Computed values

With r²SCAN+rVV10, we obtain for BaSrZnAs2 (Cmc21) an average electron effective mass of 0.26 m_0.

Calculations on Sr3Ce2HfAs6 (C2/m) with r²SCAN+rVV10 shifted to the HSE06 gap yield a calculated offset of the absorption onset above the band gap of 0.56 eV, a direct optical absorption onset E_onset at 10 μm⁻¹ of 1.37 eV, a direct-transition absorption coefficient α(589 nm) of 46 per μm and an ideal solar cell efficiency for a 0.5 μm thick absorber with direct absorption only of 14.7 %.

With r²SCAN+rVV10 shifted to the HSE06 gap, we obtain for Rb₂AuBr₅ (I4mm, tetragonal) a direct optical absorption onset E_onset at 10 μm⁻¹ of 1.62 eV and an ideal solar cell efficiency for a 0.5 μm thick absorber with direct absorption only of 31.0 %.

With r²SCAN+rVV10 shifted to the HSE06 gap, we obtain for PuSbI₆ (C2, monoclinic) a RI (λ = 589 nm, ⊥ ab plane) of 2.31, an index of refraction at 589 nm along a principal axis tilted 5° from a of 2.37 and a RI (λ = 589 nm, close to the ac-plane normal) of 2.37.